First-principles data

Calculations on Pb5Se5S [C2/m] with MS-PBEl yield a density of states within about 0.4 eV of the Fermi level of 0.531 states/eV per atom.